We ran r2SCAN+rVV10 on SnSrP (P4/nmm) and found that its intraband plasma frequency maximised over crystal directions is 4.91 eV and its ħω_p,max − ħω_p,min is 3.06 eV. We ran r2SCAN+rVV10 on CaAu4Zn2 (I4/mmm) and found that its intraband plasma frequency maximised over crystal directions is 5.56 eV and its ħω_p,max − ħω_p,min is 0.01 eV. When La2SbCl2 (P-3m1) is calculated with r2SCAN+rVV10, the intraband plasma frequency maximised over crystal directions is 3.23 eV and the ħω_p,max − ħω_p,min is 2.08 eV. We ran r2SCAN+rVV10 on Th3Si3Br2 (C2/m) and found that its intraband plasma frequency maximised over crystal directions is 3.13 eV and its intermediate-to-minimum plasma frequency ratio is 2.4.